Computed values

1. CdMn3Se2Te2 (space group R3m): HSE (remark: not the ground state) density 4.747 g/cm³, mean nearest-neighbour distance 2.647 Å, unit-cell edge length a 4.404 Å, unit-cell edge length c 43.12 Å, average nearest-neighbor distance at the 4-coordinate Mn site 2.691 Å
2. SrMg₂P₂O₈ (space group R3m, No. 160): HSE density 3.727 g/cm³, mean nearest-neighbour distance 1.658 Å, unit-cell edge length a 5.236 Å, unit-cell edge length c 18.36 Å, average nearest-neighbor distance at the 4-coordinate P site 1.532 Å